SiH3(NiPr2) adsorbed on W(110), with half a layer of O in threefold hollows (2×1), coverage 0.88 per nm², intact | r2SCAN+rVV10 (remark: at best metastable, as a reacted form is lower in r2SCAN+rVV10) | d_min(H_ads-W_surf): 1.91 Å | largest Δr(Si–H) upon adsorption: 0.111 Å | largest Δr(Si–N) upon adsorption: -0.020 Å